Computed values

r²SCAN on HSE06 geometries run on AlN (aluminum nitride), Ca on the Al site (Ca_Al), charge 0, spin 1/2, about Cs symmetry, nucleus: Al with 4 N at 1.88 to 1.90 Å, 3.27 Å from the atom with the most spin finished: quadrupole coupling eQVzz/h of ²⁷Al = 1.77 MHz, net spin on the atom (in its Voronoi cell) = -0.001 electrons
HSE06 hybrid DFT run on theta-Al2O3 (space group C2/m), complex of Mg on the Al site and an Al-site vacancy (Mg_Al–V_Al), charge -1, spin 3/2, on the Al site with 4 O at a mean 1.77 Å and the Al site with 6 O at a mean 1.93 Å, about Cs symmetry, nucleus: Al with 6 O at 1.85 to 1.95 Å, part of the defect, 3.6 Å from the atom with the most spin (remark: the ground state is unsure) finished: quadrupole coupling eQVzz/h of ²⁷Al = 3.36 MHz, field-gradient asymmetry η = 0.66, net spin on the atom (in its Voronoi cell) = -0.002 electrons, net s spin on the atom (in its PAW sphere) = -0.001 electrons, net p spin on the atom (in its PAW sphere) = -0.002 electrons